{"compound": "In14SnBi", "space_group": "P4/mmm, No. 123", "method": "r2SCAN meta-GGA", "shear elastic modulus [GPa]": 3.3, "Young's modulus [GPa]": 9.7, "Poisson ratio": 0.46, "ρ_calc [g/cm^3]": 7.47, "bulk modulus of elasticity [GPa]": 40.5, "AU": 5.5}
{"compound": "Ca4NiCu", "space_group": "C2/c, No. 15", "method": "r2SCAN meta-GGA", "Vzz(Ni) [×10²¹ V/m²]": 1.72, "ηQ(Ni)": 0.09, "Ni quadrupolar coupling constant CQ (absolute value) [MHz]": 6.72, "highest nuclear quadrupole resonance frequency of nickel [MHz]": 3.36, "Vzz(Cu) [×10²¹ V/m²]": 1.74, "ηQ(Cu)": 0.10}